Calculated properties

According to DD-r2SCAN, the point defect Mg_Hf in ferroelectric orthorhombic HfO2 (net spin 1 μB at charge +1 and 0 μB at charge 0, in a metastable form at charge 0) (remark: the same atoms are lower as another defect; such values missed their lab check) has an emission width at 0 K (electron capture at charge +1) of 0.58 eV. At the DD-r2SCAN level, a nearest-neighbor Si_C–O_i pair in 4H-SiC (P6_3mc, No. 186) (on the quasi-cubic site of C, net spin 0 μB at charge +2 and 1 μB at charge +1, in a metastable form at charge +2) (remark: one charge is never the lowest (negative U); such values missed their lab check) shows an emission width at 0 K (electron capture at charge +2) of 0.27 eV. According to r²SCAN, a nearest-neighbor N_Si–Se_Si pair in Si (net spin 0 μB at charge +1 and 1 μB at charge 0) (remark: depends on the cell's size; such values missed their lab check) has an emission width at 0 K (hole capture at charge 0) of 0.05 eV. According to DD-r2SCAN, a nearest-neighbor Mg_Si–Si_N pair in beta-Si3N4 (P6_3/m, No. 176) (on the N site with 3 Si neighbours at a mean 1.73 Å, net spin 1 μB at charge 0 and 0 μB at charge -1, in a metastable form at charge -1) (remark: such values missed their lab check) has an emission width at 0 K (electron capture at charge 0) of 0.55 eV and an emission width at 0 K (hole capture at charge -1) of 0.56 eV. At the r²SCAN level, the point defect As_O in m-ZrO2 (on the O site with 4 Zr neighbours at a mean 2.21 Å, net spin 0 μB at charge +3 and 1 μB at charge +2, in a metastable form at charge +2) (remark: it has rearranged away from the named sites; one charge is never the lowest (negative U); the host also self-traps holes; such values missed their lab check) shows an emission width at 0 K (hole capture at charge +2) of 0.51 eV. According to DD-r2SCAN, a nearest-neighbor B_C–H_i pair in diamond (C) (net spin 1 μB at charge -1 and 0 μB at charge -2) (remark: the pair isn't bound at some charges; such values missed their lab check) has an emission width at 0 K (hole capture at charge -2) of 0.29 eV. According to HSE06, the point defect Mn_Ti in anatase (TiO2) (net spin 3 μB at charge 0 and 4 μB at charge -1) (remark: the host also self-traps holes; such values missed their lab check) has an emission width at 0 K (hole capture at charge -1) of 0.60 eV.